First-principles data

r2SCAN+rVV10 run on ScPt(110) (Pm-3m) grown on SiGe(110) (F-43m) (remark: this method failed a lab check: work of separation) finished: work of separation = 2.69 J/m²
r2SCAN+rVV10 run on Nb4O5(201) (P42/nmc) grown on Cu(111) (Fm-3m) finished: work of separation = 1.94 J/m², shortest distance across = 2.01 Å, contact potential = -1.26 eV
r2SCAN+rVV10 run on Cd(0001)/WC-ended W2C(110) (ζ-Fe2N structure) interface finished: work of separation = 2.07 J/m², work of adhesion (at most twice the metal's surface energy) = 0.919 J/m², contact angle = 0 degrees, spacing = 1.87 Å
r2SCAN+rVV10 run on Sb2Te2Se(0001) (R-3m) grown on SnF3(111) (Fm-3m) finished: work of separation = 0.189 J/m², shortest distance across = 3.10 Å, interface dipole = -0.518 eV
r2SCAN+rVV10 run on Zn(0001) (P63/mmc) grown on Ru(0001) (P63/mmc) finished: work of separation = 4.09 J/m², shortest distance across = 2.66 Å, contact potential = -0.721 eV
r2SCAN+rVV10 run on BaZrO3(100) (Pm-3m) grown on SiSe2(010) (Ibam) finished: work of separation = 0.370 J/m², shortest distance across = 3.09 Å, interface dipole = 0.690 eV
r2SCAN+rVV10 run on SnO2(110) (P42/mnm) grown on GaN(10-10) (P63mc) finished: work of separation = 1.39 J/m², shortest distance across = 1.84 Å, interface dipole = 0.977 eV
r2SCAN+rVV10 run on C2/c Nb2O5(001) on C2/c BiVO4(110) finished: work of separation = 0.818 J/m², shortest distance across = 2.03 Å, interface dipole = 1.12 eV